DFT results

GeSnO3 in R-3c
functional: DFT (PBEsol)
hole mass (harmonic mean over directions): 1.259 m_e

Pb3HgSTe3 in Amm2
functional: r2SCAN meta-GGA
hole mass (harmonic mean over directions): 0.204 m_e